Rb3Li2VF9 (C2/m) by r2SCAN+U => magnetisation 0.053 T
Y$_{5}$BiTe$_{4}$ (I4/mmm) by r2SCAN+rVV10 => elastic constant (C11) 106 GPa, elastic constant (C12) 77.9 GPa, elastic constant (C13) 20.0 GPa, elastic constant (C33) 153 GPa, elastic constant (C44) 13.4 GPa, elastic constant (C66) 75.0 GPa
Ba$_{2}$MnZrTe$_{5}$ (Cmc2$_{1}$) by r2SCAN+rVV10 => mean Bader basin volume (Ba) 28.2 Å³, mean Bader basin volume (Mn) 16.2 Å³, mean Bader basin volume (Zr) 15.8 Å³, mean Bader basin volume (Te) 43.9 Å³
CeAgPb (P6$_{3}$mc) by DFT-r2SCAN => log moment slope with log volume -0.05, hydrostatic bulk modulus 60.2 GPa
aubertite (CuAl(SO$_{4}$)$_{2}$Cl·14H$_{2}$O) by r2SCAN+U+rVV10 => site moments (Cu) 0.80 μB
La2MgPt3Al4 (P-4m2) by DFT-r2SCAN => mean Bader charge (La) 1.55 e, mean Bader charge (Mg) 1.47 e, mean Bader charge (Pt) -3.12 e, mean Bader charge (Al) 1.19 e
La2CuAu (Amm2) by DFT-r2SCAN => field gradient Vzz (Cu) 3.47 ×10²¹ V/m², field gradient's asymmetry (Cu) 0.03, quadrupole coupling size (Cu) 18.5 MHz, highest NQR line (Cu) 9.23 MHz
Rb$_{2}$TlTiI$_{6}$ (P$\bar{1}$) by r2SCAN+U+rVV10 shifted to the HSE06 gap => refractive index at 589 nm (at 33° from b) 2.21, refractive index at 589 nm (at 50° from c) 2.26, refractive index at 589 nm (at 4° from a) 2.34
CH$_{5}$PO$_{3}$N$_{2}$ (P$\bar{1}$) by DFT-r2SCAN => r2SCAN gap without the coupling 4.70 eV
CoVO4 (C2/m) by r2SCAN+U shifted to the HSE06 gap => onset of direct absorption at 1 per μm 3.32 eV, calculated onset above band gap 0.05 eV, onset of direct absorption at 10 per μm 3.58 eV, direct absorption at 589 nm 0.00 per μm, efficiency of an ideal solar cell 0.5 μm thick by direct absorption 2.1 %
Hf3ZrO8 (P-1) by DFT-r2SCAN => shear modulus 100 GPa, Young's modulus 258 GPa, Poisson ratio 0.29, density 9.00 g/cm³, hydrostatic bulk modulus 191 GPa, universal anisotropy index 0.62
C14H11CdClN4S (P-1) by r2SCAN+rVV10 => hole mass (at 17° from c) 4.2 m_e, hole mass (at 23° from the normal to the bc plane) 7.8 m_e, hole mass (at 20° from the normal to the ac plane) 12 m_e
Pa (Fm$\bar{3}$m) by DFT-r2SCAN => interband ε2 (0.5 eV) 53, interband ε2 (0.75 eV) 52, interband ε2 (1 eV) 47, interband ε2 (1.25 eV) 55, interband ε2 (1.5 eV) 52, interband ε2 (2 eV) 37
Li$_{2}$ZrS$_{3}$ (C2/m) by DFT-r2SCAN => r2SCAN gap without the coupling 1.80 eV
Ca$_{2}$PdAuAl$_{4}$ (Amm2) by DFT-r2SCAN => states at Fermi level with spin-orbit coupling 0.37 per eV per atom
Y$_{2}$InC (R$\bar{3}$m) by DFT-r2SCAN => shear modulus 26.3 GPa, Young's modulus 70.3 GPa, Poisson ratio 0.34, density 5.53 g/cm³, hydrostatic bulk modulus 71.3 GPa, universal anisotropy index 8.6
Li$_{2}$AgLaI$_{6}$ (R3) by r2SCAN+rVV10 => volume 34.4 Å³ per atom
Sr$_{2}$Zn$_{3}$ (Cmce) by DFT-r2SCAN => unscreened plasma energy of free electrons 3.47 eV, least unscreened plasma energy over polarisations 2.60 eV, lowest plasmon 9.99 eV, plasmonic quality −ε1/ε2 at 633 nm 1.0, sunlight absorbed by an opaque piece 32 %, daylight through a 10 nm film 40 %
BaAuZnSn2 (I-4m2) by DFT-r2SCAN => unscreened plasma energy of free electrons 4.77 eV, least unscreened plasma energy over polarisations 4.44 eV, lowest plasmon 11.27 eV, sunlight absorbed by an opaque piece 43 %, daylight through a 10 nm film 18 %, width of hyperbolic range 0.00 eV
SrRhCu (Imma) by DFT-r2SCAN => states at the Fermi level per eV per atom of its element (Sr 4d) 0.30, states at the Fermi level per eV per atom of its element (Rh 4d) 0.94, states at the Fermi level per eV per atom of its element (Cu 3d) 0.17
KNiScF6 (Imma) by DFT-HSE06 => sizes of the largest moments within atomic spheres (Ni) 1.75 μB
Ta$_{4}$RuC$_{2}$ (Cmcm), 99Ru Mössbauer spectrum by DFT-r2SCAN => isomer shift against Ru metal (Ru) 0.18 mm/s, quadrupole coupling (Ru) 0.66 mm/s, field gradient Vzz (Ru) 8.57 ×10²¹ V/m², field gradient's asymmetry (Ru) 0.84
KPb$_{2}$ (P6$_{3}$/mmc) by DFT-r2SCAN => bulk modulus 26 GPa
ScTiRuRh (P4mm) by DFT-r2SCAN => electrons per atom (filled shells, Rh 4d) 8.4, band centre from the Fermi level (filled shells, Rh 4d) -3.26 eV
HeSiO2 (R-3c) by DFT-r2SCAN => energy above hull 19 meV/atom, cohesive energy 4.83 eV/atom, density 2.15 g/cm³
MnPd$_{4}$Sn (C2/m) by r2SCAN with spin–orbit coupling => magnetic anisotropy constant 0.073 MJ/m³, magnetic anisotropy energy 0.043 meV per magnetic atom
Mg$_{5}$Hg$_{3}$ (P6$_{3}$/mcm) by DFT-r2SCAN => absorption of a small sphere in water (400 to 700 nm) 9.2 μm²/μm³, absorption of a small sphere in water (700 to 1350 nm) 2.3 μm²/μm³
CsRbIn2I6 (R3) by r2SCAN+rVV10 => electrons per atom (filled shells, Cs 5p) 6.0, band centre from the valence band top (filled shells, Cs 5p) -8.55 eV, electrons per atom (filled shells, Rb 4p) 6.0, band centre from the valence band top (filled shells, Rb 4p) -11.37 eV, electrons per atom (filled shells, In 5s) 1.5, band centre from the valence band top (filled shells, In 5s) -4.39 eV
Cu2MnSnTe2Se2 (C2) by r2SCAN+rVV10 => elastic constant (C11) 82.4 GPa, elastic constant (C12) 47.4 GPa, elastic constant (C13) 39.6 GPa, elastic constant (C22) 71.9 GPa, elastic constant (C23) 50.0 GPa, elastic constant (C33) 82.6 GPa
VFe$_{4}$Ga$_{3}$ (Fmmm) by DFT-r2SCAN => resistivity times mean free path along worst axis 38.7 ×10⁻¹⁶ Ω m²
Y$_{2}$Ru$_{2}$Zn (C2/c) by DFT-r2SCAN => net moment 0.15 μB per atom
Ca$_{2}$PbSe$_{3}$ (Immm) by r2SCAN with spin–orbit coupling => r2SCAN gap with the coupling 1.78 eV